ordered In0.5Al1.5O3 in R3, Va_Al[0] (site 1 of 3), 40-atom supercell
functional: PBE+D3
calculated maximum gap around the Fermi energy: 3.390 eV
calculated electronic gap between occupied and empty levels: 0.000 eV

CuPt-ordered In0.5Ga0.5Sb
functional: DFT (LDA)
remark: doubtful
electronic density of states near the Fermi level (within about 0.2 eV): 0.026 states/eV per atom